The etch step (*Ge)2GeF2 + H2O(g) → (*Ge)GeF2(OH) + *GeH (H2O breaking the Ge-Ge back bond; once the site has reacted with 1 F2) on fluorine-terminated germanium (111) with one Ge-F bond per top-layer atom (computational cell spanning 1.25 nm² in the surface plane) was studied in HSE06-D3(BJ)//r2SCAN+rVV10 (remark: an adsorbed atom starts beneath the surface; its k-points omit Γ, so the gap may be too wide), where its calculated band gap of the thin slab before the reaction step, including surface states equals 1.84 eV, its pre-reaction highest occupied energy level of the slab with respect to vacuum equals -7.89 eV, its pre-reaction lowest unoccupied energy level of the slab with respect to vacuum equals -6.05 eV, its calculated E_gap (thin slab, incl. surface states, TS) equals 1.80 eV and its calculated electronic gap of the thin slab model with surface-bound products, counting surface states equals 1.84 eV.
The reaction O-B(OEt)2* + H2O → O-B(OH)(OEt)* + EtOH (co-reactant's ligand exchange; following O-H* + B(OEt)3 → O-B(OEt)2* + EtOH; the grafted B is bonded to one O of the surface) on hydroxylated α-cristobalite SiO2(101) (single silanols, 4.9 OH/nm²) (calculated in a cell of 1.63 square nanometers) was studied in HSE06-D3(BJ)//r2SCAN+rVV10, where its calculated thin-slab band gap including surface states before the reaction equals 7.01 eV, its vacuum-aligned highest occupied eigenvalue of the initial slab equals -8.10 eV, its lowest unoccupied energy level of the starting slab with respect to vacuum equals -1.09 eV, its calculated energy gap of the thin slab including surface states at the reaction's saddle point equals 6.45 eV, its calculated E_LUMO − E_HOMO of the thin slab after the step (surface states counted, any volatile product removed) equals 7.28 eV and its vacuum-aligned highest occupied eigenvalue of the slab in the final state without any gas-phase product equals -8.44 eV.
Within HSE06-D3(BJ)//r2SCAN+rVV10, the reaction GeH3SiH3(g) + H* → GeH3* + SiH4(g) (exchange with a surface group; the molecule's Ge atom gives one of its own H atoms to the leaving group, and takes the surface's) at a surface Ge atom next to Si on H/Si(001)-(2×1) surface (calculated in a cell of 2.36 square nanometers) (remark: its k-points omit Γ, so the gap may be too wide) is found to have a calculated thin-slab band gap including surface states before the reaction of 2.42 eV, a vacuum-aligned highest occupied eigenvalue of the initial slab of -5.61 eV, a lowest unoccupied energy level of the starting slab with respect to vacuum of -3.20 eV, a calculated E_LUMO − E_HOMO of the thin slab after the step (surface states counted, any volatile product removed) of 2.42 eV, a vacuum-aligned highest occupied eigenvalue of the slab in the final state without any gas-phase product of -5.62 eV and a vacuum-referenced LUMO level of the slab after the step and desorption of any gaseous product of -3.20 eV.
Within HSE06-D3(BJ)//r2SCAN+rVV10, the etch step (*N)SiF3 + CH3F(g) → *N(CH3) + SiF4(g) (CH3F breaking the last Si-N back bond; once the site has reacted with 2 HF) on a-Si3N4 slab carrying 4.3 F and 4.3 NH per nm² of surface (initial d(Si-F) = 1.57, 1.58, 1.58 Å and d(Si-N) = 1.67 Å at the reacting Si, 1.67 Å bond broken, cell area 1.16 nm²) (remark: its edge-sharing tetrahedra may be unusually reactive; one patch of a glass that a learned potential made; one site of one small amorphous model; the surface is metastable, as it has a lower form) is found to have a calculated post-step slab gap (thin slab, incl. surface states, free of gaseous products) of 5.06 eV, a vacuum-aligned highest occupied level of the product slab, free of gaseous products of -6.40 eV and an E_LUMO − E_vac of the slab (after the step, any gaseous product desorbed) of -1.34 eV.